{"formula": "AuSb", "sg": "Fm-3m", "xc": "LDA", "density of states within about 0.2 eV of the Fermi level [states/eV per atom]": 0.483, "mean Fermi velocity [10⁵ m/s]": 12.67}
{"formula": "Ni4Co2FeMn", "sg": "C2/m", "case": "Re_Mn, 1 out of 4", "xc": "PET-OMat-S (machine-learned potential)", "substitution energy [eV]": 0.38}